Simulation summary

- Pd2Si (P31m), Mn substituting for Pd (11-fold site), 1 in 18: DFT-PBEsol substitutional energy 1.18 eV
- ordered Mg0.75Hg0.25Te (P-43m), In replacing Hg (InHg), 1 of 4 replaced: SOGGA11 substitutional energy 0.61 eV